Crystal  Case  Functional  Si-As Wiberg bond order (bond to the leaving group)  Intrinsic atomic orbital charge on the central Si [e]  Intrinsic atomic orbital charge on the leaving As [e]  Si-O Wiberg bond order (new bond)
first intermediate in the aqueous cleavage of the Si-As bond of SiF3-AsH2 (a cluster model of arsenic-doped silicon) by water  3 further explicit waters, in pure water, associative path; at this point: adduct  ωB97M-V/SMD//B3LYP-D4  0.91  1.72  -0.13  0.57